With HSE06-D3(BJ)//r2SCAN+rVV10 with a ωB97M-V cluster correction, we obtain for the etch step (*N)SiF3 + HF(g) → *NH + SiF4(g) (HF breaking the last Si-N back bond, with a neighbouring group of the surface as the proton's relay; once the site has reacted with 2 HF; the site also has a dative bond to *NH2) on amorphous Si₃N₄ with NH₂ and NH surface densities of 4.3 and 4.3 nm⁻² (reacting Si initially bonded to three F (1.61, 1.61, 1.63 Å) and two N (1.73, 2.15 Å), breaking the 1.73 Å bond, cell area 1.16 nm²) (remark: not checked against measurements; its edge-sharing tetrahedra may be unusually reactive; one patch of a glass that a learned potential made; one site of one small amorphous model; the surface is metastable, as it has a lower form) a reaction energy (from the separated reactants to the separated products) of -0.39 eV, a reaction energy (from the separated reactants to the adsorbed products, before desorption) of -1.09 eV and a desorption energy of the gaseous product of 0.70 eV.
With optB88-vdW//rev-vdW-DF2, we obtain for the reaction cyclo[CH(CH3)CH2N(CH3)2SiHO]* → SiHOCH(CH2N(CH3)2)(CH3)* on Ni(111) (remark: not checked against measurements) a reaction energy (each species adsorbed separately) of 0.22 eV.
With r2SCAN+rVV10//rev-vdW-DF2, we obtain for the reaction CHNH* → HCN* + H* on Pt(111) (remark: not checked against measurements) a reaction energy (each species adsorbed separately) of 0.48 eV.
Calculations on the reaction Al(CH3CH(CH2)CH3)2(EtCp)* → Al(CH3CH(CH2)CH3)(EtCp)* + CH3CH(CH2)CH3* on Al-terminated NiAl(100) with rev-vdW-DF2 (remark: this method puts whole depositions too far uphill; a bond is so stretched that an adsorbate may be little more than its pieces; an adsorbate's ring lies on the surface, and has nearly left its metal) yield a reaction energy (each species adsorbed separately) of -0.60 eV.
Calculations on AlHCl(ads) → AlCl(ads) + H(ads) on Al-terminated D023-ZrAl₃(110) with r2SCAN+rVV10//rev-vdW-DF2 (remark: this method puts whole depositions too far uphill) yield a reaction energy (each species adsorbed separately) of 0.05 eV.
With RPBE//rev-vdW-DF2, we obtain for the surface dissociation step CH₃N(CH)CH₂* + * → CH₃N(CH)CH* + H* on Al/Ru-terminated RuAl(110) (remark: not checked against measurements) a reaction energy (each species adsorbed separately) of -0.30 eV.
With r2SCAN+rVV10//rev-vdW-DF2, we obtain for CH₂CCHC* → CHCCHC* + H* on Rh(100) (remark: not checked against measurements) a reaction energy (each species adsorbed separately) of -0.46 eV.
With optB88-vdW//rev-vdW-DF2, we obtain for the formation of C2* and adsorbed atomic carbon from CCC* on ruthenium (101̄5) precovered with O at an areal density of 14.8 at./nm² (surface cell area 1.35 nm²) (remark: not checked against measurements; the surface itself rearranges; the layer rearranges into a higher form than its reference, and a lower one may exist; the search may have missed a lower arrangement of the layer) a reaction energy (each species adsorbed separately) of -0.33 eV.
Calculations on the etch step Cl2(g) → Cl (on a further Si) + Cl (on a further Si), with the surface's Si-Si and Si-Si parted, and Si-F formed (the first reaction of Cl2 near the Si-Si back bond of (*Si)SiF3; once the site has reacted with 2 F2) on F-terminated Si(111) (one F per surface Si atom) (1.15 nm² surface cell) with r2SCAN+rVV10 (remark: not checked against measurements; a ligand bridges two atoms, which the equation doesn't show; an adsorbed atom starts beneath the surface) yield a reaction energy (from the separated reactants to the product) of -0.61 eV.
Calculations on the reaction Ni(cyclo[CCHCHCHCH])(Cp)* → Ni(Cp)* + cyclo[CCHCHCHCH]* on Al-terminated Ni2Al3(10-11) with RPBE//rev-vdW-DF2 (remark: this method puts whole depositions too far uphill) yield a reaction energy (each species adsorbed separately) of -0.94 eV.
With r2SCAN+rVV10, we obtain for the reaction O-GaMe2* + O3 → O-GaMe(OOOMe)* (oxidant's insertion; following O-H* + GaMe3 → O-GaMe2* + CH4; the grafted Ga is bonded to one O and one OH of the surface) on α-cristobalite SiO2(101) with 4.9 single silanols per nm² (1.63 nm² cell) (remark: not checked against measurements) a reaction energy (from the separated reactants to the product) of -3.00 eV and a reaction energy (from the separated reactants to the product, at the best site found) of -3.12 eV.
Calculations on the reaction AlH2(dmap)* → AlH2* + dmap* on Al/Cu-terminated η2-CuAl(001) (axes b < c < a) (dmap: 1-dimethylamino-2-propoxide) with optB88-vdW//rev-vdW-DF2 (remark: this method puts whole depositions too far uphill) yield a reaction energy (each species adsorbed separately) of 0.53 eV.
Calculations on the ligand transfer F* + AlCl(CH3)2 → Cl* + AlF(CH3)2, which hands Cl to a top Ga atom (originally bonded to 3 F and 2 O; already with 1 Cl in place of as many F) on β-Ga₂O₃(010) slab with a fluorinated surface holding 11.6 F per nm² (1.37 nm² surface cell) with r2SCAN+rVV10 (remark: not checked against measurements; other bonds change too; the ligand ends on another atom; the surface is metastable, as it has a lower form) yield a reaction energy (from the most strongly bound state found to the separated products) of 2.42 eV.
Calculations on bond cleavage in N₂O* to yield N₂* and O* on Ir(111) with an acetylacetonate adlayer of 3.1 ligands nm⁻² (1.61 nm² cell, acac: acetylacetonate) with RPBE//rev-vdW-DF2 (remark: not checked against measurements; an adsorbed state may be short-lived; the layer rearranges into a lower form than its reference; the layer has a lower arrangement that the search missed; the search may have missed a lower arrangement of the layer) yield a reaction energy (each species adsorbed separately) of -1.58 eV.
With RPBE//rev-vdW-DF2, we obtain for the SiH₃Br* → SiH₃* + Br* step on ZrSi₂(021) with Si termination and axes c < a < b (remark: not checked against measurements) a reaction energy (each species adsorbed separately) of -1.37 eV.
Calculations on the reaction Hf(N(CH3)2)2(NH2)(Cp)* → Hf(N(CH3)2)2Cp(NH)* + H* on Hf/N-terminated HfN(100) with r2SCAN+rVV10//rev-vdW-DF2 (remark: this method puts whole depositions too far uphill) yield a reaction energy (each species adsorbed separately) of -0.80 eV.
With RPBE//rev-vdW-DF2, we obtain for the reaction CH3C* → CH2C* + H* on Al/Cu-terminated θ-CuAl2(101) (remark: not checked against measurements; the surface itself rearranges) a reaction energy (each species adsorbed separately) of 0.22 eV.
With r2SCAN+rVV10//rev-vdW-DF2, we obtain for the splitting of surface-bound Si₃H₈ into adsorbed SiH₃SiH₂SiH₂ and one hydrogen adatom on the silicon-terminated (111) face of CoSi₂ precovered with 9.0 chlorine atoms per square nanometer (surface cell area 1.12 nm²) (remark: not checked against measurements; the surface itself rearranges; the layer rearranges into a higher form than its reference, and a lower one may exist; may include a further rebuilding of the surface) a reaction energy (each species adsorbed separately) of 0.44 eV.
Calculations on the reaction SiH2Cl* → SiH2* + Cl* (decomposition of an adsorbed fragment; the group's Cl moves to a surface Ge atom that is three or more bonds from its site, and its Si atom bonds to a surface Ge atom that is two bonds from its site) at the two atoms of one dimer (Ge-SiH2Cl and Ge-Cl) on otherwise clean Si(001)-2×1, with its top layer of Ge (2.36 nm² cell) with RPBE//r2SCAN+rVV10 (remark: not checked against measurements; the reference surface relaxed to a lower form) yield a reaction energy of 0.55 eV and a reaction energy (to the product, at the best site found) of 0.14 eV.
With RPBE//rev-vdW-DF2, we obtain for the reaction Ta(NH3)(Cp)* → Ta(NH3)* + (Cp)* on N-terminated ε-TaN(10-11) (remark: this method puts whole depositions too far uphill) a reaction energy (each species adsorbed separately) of 0.63 eV.
With rev-vdW-DF2, we obtain for the reaction HCOOH* → CHOH* + O* on Mo(110) with 1.1 toluene per nm² preadsorbed (surface cell area 1.75 nm²) (remark: not checked against measurements) a reaction energy (each species adsorbed separately) of -1.03 eV.
Calculations on the reaction Si-O + HCl → Si-Cl + H-O of one molecule with one Si-O bond in amorphous Si₄₄O₆₆ (SiOₓ, x = 1.5) (lowest value found among bonds of this type) with rev-vdW-DF2 on r2SCAN+rVV10 geometries (remark: the same calculation in r2SCAN+rVV10 missed its lab check on reaction energies; the glass is a bond-switching model) yield a reaction energy (from the free gas and the empty glass, negative if favourable) of -0.16 eV.
Calculations on the ligand transfer F* + TiCl4 → Cl* + TiFCl3, which hands Cl to a top Sn atom (originally bonded to 6 F; already with 1 Cl in place of as many F) on SnF₄(001) surface (1.65 nm² surface cell) with HSE06-D3(BJ)//r2SCAN+rVV10 (remark: not checked against measurements; the product has a lower form) yield a reaction energy (from the separated reactants to the separated products) of 1.47 eV and a desorption energy of the gaseous product of 1.18 eV.
Calculations on the reaction Si2Cl6 → SiCl3* + SiCl3* (dissociative adsorption; SiCl3 = trichlorosilyl) on bare Cu2O(111) (1.24 nm² supercell) with RPBE//r2SCAN+rVV10 (remark: not checked against measurements; other bonds change too) yield a reaction energy (from the separated reactants to the product) of -0.85 eV.